Computed values

When Ga3AlAs3Sb (Pm) is calculated with GFN1-xTB (tight binding), the Debye temperature ΘD from the average sound velocity is 248.5 K. We ran CHGNet 0.3.0 (machine-learned potential) on alpha-Pt2Si (uniaxial strain ∥ [100]: +3.6%) (remark: doubtful) and found that its energy difference ΔE with respect to the unstrained lattice is 4.997 meV atom⁻¹ and its uniaxial normal stress (compression negative) is 2.886 GPa. We ran HSE06@PBE on SnSi2O6 (C222) (uniaxial strain ∥ [010]: +2%) and found that its calculated band gap Eg is 5.12 eV. When Sn3Si (P-4m2) (uniaxial strain ∥ [110]: -0.8%) is calculated with r²SCAN, the mean atomic volume is 31.0 A^3/atom. We ran GGA-PBEsol on dhcp Al (P63/mmc) (remark: without LO-TO splitting) and found that its ω_max(Γ) is 322 cm-1. We ran GFN1-xTB (tight binding) on SnSiGe (Cm) (+1.6% biaxial strain in the (100) plane, other dimensions held) and found that its min. optical phonon freq. at Γ (imag. as negative) is 50.20 cm-1. We ran MACE-MPA-0+D3(BJ) (machine-learned potential) on LuScSi2O7 (C2) and found that its formation enthalpy is -3.46 eV/atom. We ran r2SCAN+D3(BJ) on LiAuCl2 (R-3m) and found that its formation enthalpy is -0.97 eV/atom.